Compound  Symmetry  Method  Formation energy from the elements [eV atom⁻¹]
NiAuAl4  #141  r2SCAN  -0.5
Na2Tl  Immm  r2SCAN  -0.1